formula & space group & case & theory & workfunction [eV] \\
\hline
(0001) MnPt3 surface & P6_3/mmc, no. 194 & thickness t = 6.8 Å & DFT-r2SCAN & 5.23 \\